Simulation summary

Calculations on Ta7Mo (space group P4/mmm) with PBEsol yield a volume of 17 Å³ per atom.

With r2SCAN, we obtain for AlTiTaO6 (space group P4_2nm) a volume of 10 Å³ per atom.